Simulation summary

We ran r²SCAN on a Ge vacancy near the interface of SiO2 on Si0.5Ge0.5(001) strained to Si (9.1 Å into the Si0.5Ge0.5 from interface 2, at a site bonded to 2 Ge + 2 Si) (remark: one site in one model; one charge is only metastable; a nearby site is lower; a lower state of another sort isn't counted; not converged with the cell's size; the same calculation in HSE06 missed its lab check) and found that its (-2/-3) charge transition level above the VBM of Si₀.₅Ge₀.₅ is 0.77 eV.